rhombohedral As1 Hg1 In1 Te1 (R3m) | PBE | theoretical density: 6.51 g/cm3 | cohesive energy per atom: 2.15 eV/atom | density of states at the Fermi level: 0.02 per eV per atom
trigonal potassium hexafluoroplumbate(IV) (K2PbF6) (P-3m1) | r2SCAN+rVV10 | theoretical density: 4.79 g/cm3 | E_hull (compound itself excluded from the hull): -14 meV/atom | cohesive energy per atom: 3.80 eV/atom
orthorhombic actinium hafnium telluride Ac2HfTe5 (Pnma) | r2SCAN | theoretical density: 8.03 g/cm3 | E_hull (compound itself excluded from the hull): 20 meV/atom | cohesive energy per atom: 4.65 eV/atom
rhombohedral B1 Ba2 H4 P1 (R3m) | r2SCAN | theoretical density: 3.55 g/cm3 | E_hull (compound itself excluded from the hull): -50 meV/atom | cohesive energy per atom: 3.64 eV/atom